Simulation summary

formula, symmetry, system, functional, remark, result
BaMg6Ag4, P-6m2, +2.25% shear strain between [11-20] and [0001], vdW-DF-cx, -, density of states within about 0.4 eV of the Fermi level 0.534 states/eV per atom; energy relative to the unstrained cell 0.561 meV/atom; shear stress 0.396 GPa
Cu2CrI6, R3, -, DFT-LDA, -, theoretical band gap 0.00 eV
monoclinic AuAg2Sn4, "C2/m, monoclinic", ε_biax = -3% in the (001) plane, vdW-DF2, -, density of states within about 0.2 eV of the Fermi level 0.383 states/eV per atom
tetragonal La2CuIrAs2O2, "P-4m2, tetragonal", ε_biax = -3% in the (001) plane, r2SCAN meta-GGA, -, "density of states within about 0.2 eV of the Fermi level 0.432 states/eV per atom; energy relative to the unstrained cell 15.64 meV/atom; mean in-plane stress, positive in tension -4.355 GPa"
C16H4F6P2Se2, P-1, -, DD-RSH-CAM, -, theoretical band gap 2.91 eV
15R-ZnS, R3m, +2.25% shear strain between [1-100] and [11-20], MACE-MPA-0 (machine-learned potential), -, energy relative to the unstrained cell 0.954 meV/atom; shear stress 0.673 GPa
tetragonal Sc4In3N7, "I4mm, tetragonal", -, r2SCAN meta-GGA, -, electron effective mass 0.31 m_e
tetragonal UAuC2, "P4/nmm, tetragonal", -, r2SCAN meta-GGA, doubtful, volume 15.8 Å³/atom
rhombohedral In3Al4P4As3, "R3m, rhombohedral", P = 1.5 GPa, r2SCAN meta-GGA, -, hole mass (harmonic mean over directions) 0.274 m_e
rhombohedral YSc2In2N5, "R3m, rhombohedral", "ε_[0001] = +0.5%, uniaxial", r2SCAN meta-GGA, -, mean transverse strain -0.097 %
orthorhombic Ru2TaVO8, "Imm2, orthorhombic", ε_biax = +2.4% in the (010) plane, DFT (PBEsol), -, "density of states within about 0.4 eV of the Fermi level 0.422 states/eV per atom; energy relative to the unstrained cell 19.52 meV/atom; mean in-plane stress, positive in tension 11.56 GPa"
CaAs2O4, I4/mmm, -, DFT (PBEsol), doubtful, mean electronic relative permittivity 8.704; long-wavelength refractive index (mean over directions) 2.950